Calculated properties

GGA-PBE run on hexagonal Y2O2S (space group P-3m1), +2% biaxial strain in the (11-20) plane finished: harmonic average of the effective mass of holes over crystal directions = 0.919 m0, strain-induced change in total energy = 8.161 meV per atom, mean in-plane stress σ∥ (positive = tensile) = 3.981 GPa
GGA-PBE run on Li3Mn2Zn3 (space group P4mm) finished: theoretical band gap Eg = 0.00 eV
GGA-PBE run on W₂MoS₅Se, 2D sheet, uniaxial Δa/a0 = +1%, with a the shortest lattice vector (remark: doubtful) finished: VBM depth below vacuum = 5.80 eV
MACE-MPA-0 (machine-learned potential) run on RuMoN₂ (space group P4/mmm) finished: E_f = 0.31 eV atom⁻¹
LDA run on GdScSi₄ (space group I-4m2) finished: net spin moment = 1.13 μ_B/atom
GGA-PBE run on Mn₂SeSO₈ (space group Amm2), +1% (001) biaxial strain (remark: doubtful) finished: electron effective mass = 1.37 m0
r²SCAN run on Sn₄SSe₇, 2D sheet (remark: doubtful) finished: VBM depth below vacuum = 6.40 eV
rVV10 run on SnGeO2 (space group P4/nmm), -1.5% biaxial strain in the (001) plane (remark: without LO-TO splitting) finished: highest-frequency Γ mode without LO–TO splitting = 521 cm-1
PET-OMAD-S (machine-learned potential) run on YAlN2 (space group R-3m) finished: elastic stiffness constant C44 = 97.29 GPa
r²SCAN+rVV10 run on PbZnSSe (space group P3m1) finished: theoretical smallest direct gap = 1.306 eV
r²SCAN run on Ta₃Hf₃C₂N (space group P3) finished: atomic volume = 14.6 Å3/atom
GGA-PBEsol run on Ca₃AsSb (space group Pm-3m), +1.2% uniaxial deformation along [110] finished: lowest Γ-point phonon frequency excluding acoustic modes (imaginary reported as negative) = -64.72 cm-1
SevenNet-0 (machine-learned potential) run on BiInSe₃, 2D sheet, ΔL/L0 = +3.6% along the in-plane direction orthogonal to a shortest lattice vector, other dimensions clamped finished: strain-induced change in total energy = 6.667 meV per atom, in-plane uniaxial stress (+ tensile, − compressive) = 1.948 N/m
GGA-PBEsol run on Ge2SeTe (space group R-3m), at 1 GPa (remark: doubtful: the gap is so narrow that the bands may be crossed or inverted) finished: theoretical smallest direct gap = 0.048 eV
PBE0 run on MnCl₂ (space group P4₂/nmc), lattice fixed to that of ZnCl₂ finished: net spin moment = 1.67 μ_B/atom
GGA-PBEsol run on K₂LaNdO₄ (space group I-4m2) finished: crystal density = 5.125 g/cm³, mean NN distance = 2.370 Å, unit cell dimension a = 5.037 Å, cell length c = 10.86 Å, mean distance between the potassium site and the 4 closest atoms = 2.551 Å